## (Li, Hf)-codoped w-GaN with Li on 4.17% and Hf on 8.33% of cation sites, zero stress, one Ga42Hf4Li2N48 special quasirandom structure (SQS)
LDA results
remark: not checked against measurements
c-axis longitudinal speed of sound under open-circuit conditions: 7.26 km s⁻¹

## wurtzite Al0.67Sc0.33N doped with 16.7% Y on the cation sites, film orientation (0001), +2% biaxial strain, Al24Sc16Y8N48 simulation cell, one quasi-random structure
r²SCAN results
remark: not checked against measurements
c-axis longitudinal speed of sound under open-circuit conditions: 7.67 km s⁻¹

## (Zn, Zr)-codoped w-GaN with Zn on 12.5% and Zr on 12.5% of cation sites, zero stress, one Ga36Zn6Zr6N48 special quasirandom structure (SQS)
HSE06 results
remark: not checked against measurements
c-axis longitudinal speed of sound under open-circuit conditions: 7.11 km s⁻¹

## wurtzite GaN doped with 33.3% In on the cation sites, film orientation (0001), -1% biaxial strain, Ga32In16N48 simulation cell, one quasi-random structure
r²SCAN results
remark: not checked against measurements
c-axis longitudinal speed of sound under open-circuit conditions: 7.29 km s⁻¹

## wurtzite Ga0.75Sc0.25N with B on 12.5% of the cation sites, stress-free, one quasi-random Ga30Sc12B6N48 cell
r²SCAN+rVV10 results
remark: not checked against measurements
c-axis longitudinal speed of sound under open-circuit conditions: 7.45 km s⁻¹

## wurtzite ZnO doped with 8.33% Be on the cation sites, film orientation (0001), +1% biaxial strain, Zn44Be4O48 simulation cell, one quasi-random structure
GGA-PBEsol results
remark: not checked against measurements
c-axis longitudinal speed of sound under open-circuit conditions: 6.38 km s⁻¹

## wurtzite GaN with Mg on 33.3% of the cation sites and Ta on 16.7% of the cation sites, stress-free, one quasi-random Ga24Mg16Ta8N48 cell
r²SCAN+rVV10 results
remark: not checked against measurements
c-axis longitudinal speed of sound under open-circuit conditions: 6.22 km s⁻¹

## wurtzite GaN with substitutional Mg on 12.5% of cations, charge-compensated by N vacancies on 4.17% of the N sublattice, zero stress, one Ga42Mg6N46 special quasirandom structure (SQS)
GGA-PBEsol results
remark: not checked against measurements; the gap is narrow, which makes responses unsure
c-axis longitudinal speed of sound under open-circuit conditions: 7.52 km s⁻¹

## wurtzite Al0.67Sc0.33N doped with 4.17% B on the cation sites, zero stress, one Al30Sc16B2N48 special quasirandom structure (SQS)
r²SCAN results
c-axis longitudinal speed of sound under open-circuit conditions: 8.89 km s⁻¹

## wurtzite Al0.67Sc0.33N with substitutional Be on 18.8% of cations, charge-compensated by N vacancies on 6.25% of the N sublattice, zero stress, one Al23Sc16Be9N45 special quasirandom structure (SQS)
HSE06 results
c-axis longitudinal speed of sound under open-circuit conditions: 8.43 km s⁻¹

## (Zn, Hf)-codoped w-GaN with Zn on 12.5% and Hf on 12.5% of cation sites, zero stress, one Ga36Zn6Hf6N48 special quasirandom structure (SQS)
r²SCAN results
remark: not checked against measurements
c-axis longitudinal speed of sound under open-circuit conditions: 6.75 km s⁻¹

## wurtzite GaN with 8.33% Zn on the cation sublattice and 8.33% O on the anion sublattice, zero stress, one Ga44Zn4N44O4 special quasirandom structure (SQS)
HSE06 results
remark: not checked against measurements
c-axis longitudinal speed of sound under open-circuit conditions: 7.98 km s⁻¹

## wurtzite Al0.67Sc0.33N with B on 8.33% of the cation sites, (0001) film at +3% biaxial strain, one quasi-random Al28Sc16B4N48 cell
LDA results
remark: not checked against measurements
c-axis longitudinal speed of sound under open-circuit conditions: 7.82 km s⁻¹

## wurtzite GaN doped with 16.7% In on the cation sites, film orientation (0001), -2% biaxial strain, Ga40In8N48 simulation cell, one quasi-random structure
r²SCAN results
remark: not checked against measurements
c-axis longitudinal speed of sound under open-circuit conditions: 7.87 km s⁻¹

## wurtzite AlN doped with 8.33% B on the cation sites, zero stress, one Al44B4N48 special quasirandom structure (SQS)
GGA-PBEsol results
c-axis longitudinal speed of sound under open-circuit conditions: 10.94 km s⁻¹

## wurtzite ZnO doped with 8.33% Mg on the cation sites, zero stress, one Zn44Mg4O48 special quasirandom structure (SQS)
r²SCAN results
remark: not checked against measurements
c-axis longitudinal speed of sound under open-circuit conditions: 6.56 km s⁻¹

## wurtzite AlN with Zn on 25% of the cation sites and W on 8.33% of the cation sites, stress-free, one quasi-random Al32Zn12W4N48 cell
r²SCAN+rVV10 results
remark: the gap is narrow, which makes responses unsure
c-axis longitudinal speed of sound under open-circuit conditions: 8.24 km s⁻¹

## (Ca, Ti)-codoped w-Al0.75Sc0.25N with Ca on 8.33% and Ti on 8.33% of cation sites, zero stress, one Al28Sc12Ti4Ca4N48 special quasirandom structure (SQS)
GGA-PBEsol results
c-axis longitudinal speed of sound under open-circuit conditions: 8.19 km s⁻¹

## (Zn, Si)-codoped w-Al0.75Sc0.25N with Zn on 4.17% and Si on 4.17% of cation sites, zero stress, one Al32Sc12Si2Zn2N48 special quasirandom structure (SQS)
r²SCAN+rVV10 results
c-axis longitudinal speed of sound under open-circuit conditions: 9.20 km s⁻¹

## wurtzite ZnO doped with 66.7% Mg on the cation sites, film orientation (0001), -1% biaxial strain, Mg32Zn16O48 simulation cell, one quasi-random structure
GGA-PBEsol results
remark: not checked against measurements
c-axis longitudinal speed of sound under open-circuit conditions: 7.43 km s⁻¹

## wurtzite AlN with Mg on 16.7% of the cation sites and Sn on 16.7% of the cation sites, stress-free, one quasi-random Al32Mg8Sn8N48 cell
LDA results
c-axis longitudinal speed of sound under open-circuit conditions: 8.96 km s⁻¹

## wurtzite Al0.75Sc0.25N doped with 8.33% Ga on the cation sites, film orientation (0001), -2% biaxial strain, Al32Sc12Ga4N48 simulation cell, one quasi-random structure
r²SCAN+rVV10 results
remark: not checked against measurements
c-axis longitudinal speed of sound under open-circuit conditions: 9.50 km s⁻¹

## wurtzite ZnO with Mg on 50% of the cation sites, with the dopants confined to every second basal plane, stress-free, Zn24Mg24O48 cell
GGA-PBEsol results
remark: not checked against measurements
c-axis longitudinal speed of sound under open-circuit conditions: 6.87 km s⁻¹

## (Sr, Ti)-codoped w-AlN with Sr on 8.33% and Ti on 8.33% of cation sites, zero stress, one Al40Sr4Ti4N48 special quasirandom structure (SQS)
HSE06 results
c-axis longitudinal speed of sound under open-circuit conditions: 9.50 km s⁻¹